hydroxylated (0001) surface of α-quartz SiO₂ with 9.7 geminal silanol groups nm⁻², etch step (*O)2SiF2 + HF(g) + HF(g) → (*O)SiF3 + *OH + HF(g) (HF breaking the Si-O back bond, with a second HF as the proton's relay), 1.44 nm² surface cell / r²SCAN+rVV10 / new Si–F bond length in the product: 1.58 Å / new O–H bond length in the product: 0.97 Å
Si(111) terminated with one H per outermost Si atom, etch step (*Si)2SiF2 + HF(g) + NH3(g) → (*Si)SiF3 + *SiH + NH3(g) (HF breaking the Si-Si back bond, with NH3 as the proton's relay; once the site has reacted with 1 HF), 1.15 nm² surface cell / r²SCAN+rVV10 / new Si–F bond length in the product: 1.59 Å / new Si–H bond length in the product: 1.48 Å
non-crystalline Si₃N₄ with surface concentrations [NH₂] = 4.3 nm⁻² and [NH] = 4.3 nm⁻², etch step (*N)3Si(NH2) + HF(g) → (*N)2SiF(NH2) + *NH (HF breaking the Si-N back bond, with a neighbouring group of the surface as the proton's relay), reaction site: Si, initial bonds to N: 1.73, 1.73, 1.79 and 1.79 Å, bond broken: 1.79 Å, cell area: 1.16 nm² / r²SCAN+rVV10 (remark: its edge-sharing tetrahedra may be unusually reactive; one patch of a glass that a learned potential made; one site of one small amorphous model; the surface is metastable, as it has a lower form) / new Si-F bond length in the product: 1.60 Å / length of the new N-H bond in the product (shorter of two): 1.01 Å / length of the new N-H bond in the product (longer of two): 1.01 Å
Si₀.₅Ge₀.₅(100)-(2×1) with one F per dimer atom, etch step (*Ge)(*GeF)(*Si)SiF + F2(g) → (*Ge)(*Si)SiF2 + *GeF2 (F2 breaking the Si-Ge dimer bond), 1.22 nm² cell, Si site starting with bonds of 1.59 Å to F, 2.36 Å to another Si, and 2.39 and 2.47 Å to Ge / r²SCAN+rVV10 (remark: one random arrangement of the alloy) / new Si–F bond length in the product: 1.59 Å / new Ge–F bond length in the product: 1.72 Å